- O vacancy near the SiO2/4H-SiC(1-100) interface, a-SiO2 side, 4.4 Å from interface 1, site with 2 Si nearest neighbors: HSE06 (remark: one site in one model; shallow levels aren't counted) lowest-formation-energy charge state with the Fermi level at the valence band edge of 4H-SiC 2 e, equilibrium charge state at E_F = E_C in 4H-SiC 0.00 e
- OH on Rh(111) with 2.5 Me-amd nm⁻² preadsorbed, 1.57 nm² cell, Me-amd: N,N'-dimethylacetamidinate: RPBE//rev-vdW-DF2 (remark: the same calculation in rev-vdW-DF2 missed its lab check on clean surfaces) E_f (vs. H2O(g), H2(g)) 0.51 eV
- amorphous InGaZnO_x (In/Ga/Zn molar ratio 1/3/6), O atom (bonded to 3 Zn; 3.79 Å from the defect) at interstitial H (charge +1; as a hydroxyl; nearest metals Zn at 2.2 Å, Zn at 2.4 Å, Ga at 2.4 Å, In at 2.7 Å and Zn at 2.8 Å): HSE06 on r²SCAN geometries (remark: such values missed their lab check; a learned potential made the glass) ¹⁷O quadrupolar coupling constant C_Q 2.26 MHz
- rhombohedral LaAlO3 in R-3c, Ag on Al's site: HSE06 no-phonon line energy for hole trapping by the defect in charge state -2 3.04 eV, lattice relaxation energy for hole capture by the -2 charge state 1.71 eV, avg. phonon energy (h⁺ capture at q = -2) 44 meV, lower bound on the Huang–Rhys factor S for hole capture in charge state -2 38.9, classical barrier ΔE_b for non-radiative hole capture in the -2 charge state 0.26 eV, emission peak energy for radiative hole capture in charge state -2 1.33 eV
- a-Ga-Zn-O (cation ratio Ga:Zn = 5:1), O atom (bonded to 2 Ga and 1 Zn; 2.67 Å from the defect) at an O vacancy with one H 2.2 Å away (charge -1; as H on metal; the missing O was bonded to 2 Ga and 1 Zn; the metals nearest to the vacant site are Ga at 1.4 Å, Ga at 1.6 Å, Zn at 2.4 Å, Ga at 2.7 Å and Zn at 3.1 Å): HSE06 on r²SCAN geometries (remark: such values missed their lab check; a learned potential made the glass; metals trap two of the electrons) ¹⁷O quadrupolar coupling constant C_Q 5.81 MHz
- TiTaN2 in I41/amd, Ga on N's site, an ordered alloy: r²SCAN Bader charge on Ga -1.20 e, magnetic moment on the Ga atom 0 Bohr magnetons, V_rel 14.5 Å³, d_min(Ga-Ti) 2.31 Å, d_min(Ga-Ta) 2.38 Å, d_min(Ga-N) 2.95 Å
- HfZrO4 in Pc, complex formed by a scandium-on-hafnium substitution and hydrogen at an interstitial site, polar orthorhombic phase, Hf and Zr in alternate (001) planes, charge +1, spin 1/2, about C1 symmetry, nucleus: O with 1 Hf at 2.03 Å, 1 Sc at 2.11 Å and 1 Zr at 2.16 Å, 2.65 Å from the atom with the most spin: HSE06 (remark: the sign means little, as η is near 1) ¹⁷O quadrupole coupling constant 1.13 MHz, η 0.91
- interstitial H in amorphous In-Ga-Sn-Zn oxide (In:Ga:Sn:Zn = 2:1:1:2), mean over sites, Fermi level at the conduction band minimum, against ½H2: HSE06 (remark: a learned potential made the glass; not checked against measurements) E^f (q = +1) -0.90 eV, defect formation energy ΔE_f(q = -1) with q = -1 limited to hydride geometries 1.28 eV
- a free-standing (001) film of 6 cation layers cut from monoclinic (P21/c) Hf0.5Zr0.5O2, Hf and Zr in alternate planes, 2×1 cell, bare, doped with 1 Si for Hf per 53 Å² cell, dopants in the middle layers: PBEsol on r²SCAN+rVV10 geometries (remark: not checked against measurements; its sign can depend on which middle layer the dopants took) doping-induced shift in the vacuum-level offset (high-E_vac side minus low-E_vac side, as assigned before doping) -0.04 eV
- amorphous In-Ga-Zn oxide (In:Ga:Zn = 4:1:1), O atom (neighbours Ga at 1.93 Å (which has 4 O), In at 2.11 Å (5 O), In at 2.13 Å (5 O), In at 2.24 Å (6 O)), defect-free, quenched sample 5, 1 eV broadening, energy scale calibrated to ZnO's measured peak: LAK with a full core hole on r²SCAN geometries (remark: such values missed their lab check; a learned potential made the glass) O K-edge absorption threshold (taken at a cross-section of 0.25 Mb) 531.70 eV, O K-edge absorption centroid position in the 528–548 eV window 538.87 eV, E_peak (O K-edge XAS, peak 1 of 5) 534.1 eV, photon energy of O K-edge absorption peak 2 of 5 536.2 eV, E_peak (O K-edge absorption, peak 3 of 5) 539.0 eV, location of the 4th of 5 maxima in the O K-edge absorption cross-section 544.1 eV
- gas-phase dissociative ionization e⁻ + Te(OiPr)2 → Te(OiPr)⁺ + OiPr + 2 e⁻: CCSD(T)//ωB97X-D3(BJ) (remark: not checked against measurements) thermochemical threshold E_th(0 K) 10.64 eV
- 4H-SiC(0001) with a monolayer of H (one on each outermost Si atom), etch step (*C)SiF3 + HF(g) → *CH + SiF4(g) (HF breaking the last Si-C back bond; once the site has reacted with 2 HF), A_cell = 0.98 nm²: rev-vdW-DF2//r²SCAN+rVV10 (remark: r2SCAN+rVV10 missed its lab check on barriers; a higher saddle may lie on the way; may include the relief of strain in an etched pit; on the hexagonally stacked one of this polytype's two terraces; other bonds change too; the saddle covers only a later part of the step; the saddle covers only part of the step) reverse activation energy relative to the adsorbed products 4.34 eV
- V_O in amorphous In-Zn-O (In:Zn = 1:1 at. ratio), number of atoms: 162, sample index: 5: DD-PBE0 + transition-state theory with r²SCAN prefactors (remark: a learned potential made the glass; not checked against measurements; corrected for the glass's own relaxation) log10 of the diffusion prefactor in cm²/s (charge +2, 100 to 400 °C) -2.4
- NbSi2 in P6_222, C40, tension ∥ [0001], all other σ_ij = 0: r²SCAN (remark: past the first instability in r2SCAN) elastic strain energy per atom under a tensile strain of 17.5% 359.1 meV atom⁻¹, elastic strain energy per atom under a tensile strain of 20% 438.2 meV atom⁻¹, elastic strain energy per atom under a tensile strain of 22.5% 516.4 meV atom⁻¹
- HfN in Fm-3m, vacancy-assisted iridium migration, replacing hafnium, with a hafnium-site vacancy as its partner: RPBE on r²SCAN geometries (remark: the same calculation in r2SCAN missed its lab check) E_a for diffusion at constant c_v 2.49 eV
- zinc-blende InP, complex formed by a carbon-on-phosphorus substitution and phosphorus on the indium site, charge -1, C3v symmetry, local vibrational mode: the 4th highest of 6, in a phonon gap: r²SCAN fractional contribution of the defect's phosphorus atom to the kinetic energy of the mode 0.26, highest proportion of the mode's vibrational kinetic energy localised on any one of the 3 P neighbours 2.69 Å from the P of the defect 0.16, 2nd largest fractional contribution to the kinetic energy of the mode among the 3 phosphorus atoms 2.69 Å from the defect's phosphorus atom 0.15, fraction of the mode's kinetic energy on one P atom 2.69 Å from the defect P (3rd largest among 3 such atoms) 0.15, fractional contribution of the defect's carbon atom to the kinetic energy of the mode 0.05, fractional contribution to the mode's kinetic energy from the largest contributor of 3 indium atoms 2.34 Å from the defect's carbon 0.03